Simulation summary

zirconium impurity at the (11-22)[1-100] symmetric tilt boundary in hexagonal close-packed ruthenium, one solute atom per 0.95 nm²; DFT (r2SCAN) (remark: not checked against measurements; the host has moments that may be an artifact); free surface segregation energy E_seg (bulk Ru substitutional reference, most stable site on either fracture surface, exothermic negative) -1.58 eV